First-principles data

compound	method	remark	result
a-Ge13Si11Sn13Te63	r2SCAN+rVV10	a learned potential made the glass; this method failed its lab check; its conductivities tend to be low	AF thermal conductivity at 600 K 0.134 W/m-K
a-SiLaOxNy (Si:La = 81:19, O:N = 84:16)	r2SCAN+rVV10	a learned potential made the glass; this method failed its lab check; its conductivities tend to be low	AF thermal conductivity at 100 K 0.366 W/m-K; AF thermal conductivity at 150 K 0.514 W/m-K; AF thermal conductivity at 200 K 0.622 W/m-K; AF thermal conductivity at 250 K 0.702 W/m-K; AF thermal conductivity at 400 K 0.846 W/m-K; AF thermal conductivity at 500 K 0.899 W/m-K
a-Al0.53La0.38Zr0.09O1.545	r2SCAN+rVV10	a learned potential made the glass; this method failed its lab check; its conductivities tend to be low	AF thermal conductivity at 600 K 0.982 W/m-K
amorphous Si89Sr11 oxide	r2SCAN+rVV10	a learned potential made the glass; this method failed its lab check; its conductivities tend to be low	AF thermal conductivity at 100 K 0.430 W/m-K; AF thermal conductivity at 150 K 0.589 W/m-K; AF thermal conductivity at 200 K 0.700 W/m-K; AF thermal conductivity at 250 K 0.780 W/m-K; AF thermal conductivity at 400 K 0.925 W/m-K; AF thermal conductivity at 500 K 0.979 W/m-K
amorphous Al48Si36P16 oxide	r2SCAN+rVV10	a learned potential made the glass; this method failed its lab check; its conductivities tend to be low	AF thermal conductivity at 100 K 0.439 W/m-K; AF thermal conductivity at 150 K 0.622 W/m-K; AF thermal conductivity at 200 K 0.754 W/m-K; AF thermal conductivity at 250 K 0.849 W/m-K; AF thermal conductivity at 400 K 1.02 W/m-K; AF thermal conductivity at 500 K 1.08 W/m-K
a-C0.61Si0.39 (2.719 g/cm3)	r2SCAN+rVV10	a learned potential made the glass; this method failed its lab check; its conductivities tend to be low	AF thermal conductivity at 100 K 0.503 W/m-K; AF thermal conductivity at 150 K 0.808 W/m-K; AF thermal conductivity at 200 K 1.03 W/m-K; AF thermal conductivity at 250 K 1.17 W/m-K; AF thermal conductivity at 400 K 1.40 W/m-K; AF thermal conductivity at 500 K 1.47 W/m-K
a-Ag7Ge26Se24Te43	r2SCAN+rVV10	a learned potential made the glass; this method failed its lab check; its conductivities tend to be low	AF thermal conductivity at 100 K 0.137 W/m-K; AF thermal conductivity at 150 K 0.143 W/m-K; AF thermal conductivity at 200 K 0.145 W/m-K; AF thermal conductivity at 250 K 0.146 W/m-K; AF thermal conductivity at 400 K 0.147 W/m-K; AF thermal conductivity at 500 K 0.147 W/m-K
amorphous Si70Ti21Al9 oxide	r2SCAN+rVV10	a learned potential made the glass; this method failed its lab check; its conductivities tend to be low	AF thermal conductivity at 600 K 1.06 W/m-K
a-In0.5Ga0.35Zn0.09Al0.06O1.455	r2SCAN+rVV10	a learned potential made the glass; this method failed its lab check; its conductivities tend to be low	AF thermal conductivity at 100 K 0.436 W/m-K; AF thermal conductivity at 150 K 0.563 W/m-K; AF thermal conductivity at 200 K 0.647 W/m-K; AF thermal conductivity at 250 K 0.705 W/m-K; AF thermal conductivity at 400 K 0.795 W/m-K; AF thermal conductivity at 500 K 0.821 W/m-K
a-Al0.39Hf0.37Mg0.24O1.565	r2SCAN+rVV10	a learned potential made the glass; this method failed its lab check; its conductivities tend to be low	AF thermal conductivity at 100 K 0.396 W/m-K; AF thermal conductivity at 150 K 0.602 W/m-K; AF thermal conductivity at 200 K 0.763 W/m-K; AF thermal conductivity at 250 K 0.882 W/m-K; AF thermal conductivity at 400 K 1.08 W/m-K; AF thermal conductivity at 500 K 1.14 W/m-K
amorphous In55Zn35Al10 oxide	r2SCAN+rVV10	a learned potential made the glass; this method failed its lab check; its conductivities tend to be low	AF thermal conductivity at 600 K 0.847 W/m-K
a-Al0.84Nb0.16O1.66	r2SCAN+rVV10	a learned potential made the glass; this method failed its lab check; its conductivities tend to be low	AF thermal conductivity at 600 K 1.66 W/m-K
amorphous Sb39Ge22Se39	r2SCAN+rVV10	a learned potential made the glass; this method failed its lab check; its conductivities tend to be low	AF thermal conductivity at 600 K 0.156 W/m-K
amorphous Si21Sb13Te66	r2SCAN+rVV10	a learned potential made the glass; this method failed its lab check; its conductivities tend to be low	AF thermal conductivity at 100 K 0.112 W/m-K; AF thermal conductivity at 150 K 0.117 W/m-K; AF thermal conductivity at 200 K 0.119 W/m-K; AF thermal conductivity at 250 K 0.120 W/m-K; AF thermal conductivity at 400 K 0.121 W/m-K; AF thermal conductivity at 500 K 0.121 W/m-K
a-Ge27Se26Si24Te23	r2SCAN+rVV10	a learned potential made the glass; this method failed its lab check; its conductivities tend to be low	AF thermal conductivity at 600 K 0.168 W/m-K
amorphous Ge25In16Sb11Se48	r2SCAN+rVV10	a learned potential made the glass; this method failed its lab check; its conductivities tend to be low	AF thermal conductivity at 100 K 0.175 W/m-K; AF thermal conductivity at 150 K 0.188 W/m-K; AF thermal conductivity at 200 K 0.193 W/m-K; AF thermal conductivity at 250 K 0.196 W/m-K; AF thermal conductivity at 400 K 0.199 W/m-K; AF thermal conductivity at 500 K 0.199 W/m-K
a-Ga0.61In0.15Zn0.13Si0.11O1.49	r2SCAN+rVV10	a learned potential made the glass; this method failed its lab check; its conductivities tend to be low	AF thermal conductivity at 100 K 0.438 W/m-K; AF thermal conductivity at 150 K 0.571 W/m-K; AF thermal conductivity at 200 K 0.657 W/m-K; AF thermal conductivity at 250 K 0.715 W/m-K; AF thermal conductivity at 400 K 0.807 W/m-K; AF thermal conductivity at 500 K 0.836 W/m-K
a-Ge49Se19Te32	r2SCAN+rVV10	a learned potential made the glass; this method failed its lab check; its conductivities tend to be low	AF thermal conductivity at 100 K 0.163 W/m-K; AF thermal conductivity at 150 K 0.172 W/m-K; AF thermal conductivity at 200 K 0.176 W/m-K; AF thermal conductivity at 250 K 0.178 W/m-K; AF thermal conductivity at 400 K 0.180 W/m-K; AF thermal conductivity at 500 K 0.180 W/m-K
a-Pb0.5Zr0.5O1.5	r2SCAN+rVV10	a learned potential made the glass; this method failed its lab check; its conductivities tend to be low	AF thermal conductivity at 600 K 0.607 W/m-K
a-Hf0.57Ba0.43O1.57	r2SCAN+rVV10	a learned potential made the glass; this method failed its lab check; its conductivities tend to be low	AF thermal conductivity at 600 K 0.640 W/m-K
a-Si0.85Ge0.15O2	r2SCAN+rVV10	a learned potential made the glass; the cells have voids; this method failed its lab check; its conductivities tend to be low	AF thermal conductivity at 600 K 1.01 W/m-K
amorphous Ta50La31Hf19 oxide	r2SCAN+rVV10	a learned potential made the glass; this method failed its lab check; its conductivities tend to be low	AF thermal conductivity at 600 K 0.801 W/m-K
a-As33S39Se28	r2SCAN+rVV10	a learned potential made the glass; this method failed its lab check; its conductivities tend to be low	AF thermal conductivity at 100 K 0.126 W/m-K; AF thermal conductivity at 150 K 0.134 W/m-K; AF thermal conductivity at 200 K 0.138 W/m-K; AF thermal conductivity at 250 K 0.140 W/m-K; AF thermal conductivity at 400 K 0.142 W/m-K; AF thermal conductivity at 500 K 0.142 W/m-K
a-Zr0.86Ba0.14O1.86	r2SCAN+rVV10	a learned potential made the glass; this method failed its lab check; its conductivities tend to be low	AF thermal conductivity at 600 K 0.982 W/m-K
amorphous Ti42Al29Hf29 oxide	r2SCAN+rVV10	a learned potential made the glass; this method failed its lab check; its conductivities tend to be low	AF thermal conductivity at 100 K 0.411 W/m-K; AF thermal conductivity at 150 K 0.621 W/m-K; AF thermal conductivity at 200 K 0.785 W/m-K; AF thermal conductivity at 250 K 0.907 W/m-K; AF thermal conductivity at 400 K 1.11 W/m-K; AF thermal conductivity at 500 K 1.18 W/m-K
a-Zr0.72Ta0.28O2.14	r2SCAN+rVV10	a learned potential made the glass; this method failed its lab check; its conductivities tend to be low	AF thermal conductivity at 600 K 1.10 W/m-K
a-In0.35Sn0.35Ge0.3O1.825	r2SCAN+rVV10	a learned potential made the glass; this method failed its lab check; its conductivities tend to be low	AF thermal conductivity at 600 K 0.822 W/m-K
amorphous Si73Al27 oxynitride with 62% N	r2SCAN+rVV10	a learned potential made the glass; this method failed its lab check; its conductivities tend to be low	AF thermal conductivity at 100 K 0.481 W/m-K; AF thermal conductivity at 150 K 0.765 W/m-K; AF thermal conductivity at 200 K 0.981 W/m-K; AF thermal conductivity at 250 K 1.14 W/m-K; AF thermal conductivity at 400 K 1.43 W/m-K; AF thermal conductivity at 500 K 1.52 W/m-K
a-AlSiHfLaOxNy (Al:Si:Hf:La = 70:14:9:7, O:N = 84:16)	r2SCAN+rVV10	a learned potential made the glass; this method failed its lab check; its conductivities tend to be low	AF thermal conductivity at 600 K 1.35 W/m-K
a-Ti0.68Zr0.32O2	r2SCAN+rVV10	a learned potential made the glass; this method failed its lab check; its conductivities tend to be low	AF thermal conductivity at 600 K 1.31 W/m-K
B–Si–Ti–O glass (14.7 at.% B, 14.3 at.% Si, 6.8 at.% Ti and 64.2 at.% O)	r2SCAN+rVV10	a learned potential made the glass; this method failed its lab check; its conductivities tend to be low	AF thermal conductivity at 600 K 0.856 W/m-K
a-Ge40Se23Te37	r2SCAN+rVV10	a learned potential made the glass; this method failed its lab check; its conductivities tend to be low	AF thermal conductivity at 100 K 0.140 W/m-K; AF thermal conductivity at 150 K 0.147 W/m-K; AF thermal conductivity at 200 K 0.149 W/m-K; AF thermal conductivity at 250 K 0.151 W/m-K; AF thermal conductivity at 400 K 0.152 W/m-K; AF thermal conductivity at 500 K 0.152 W/m-K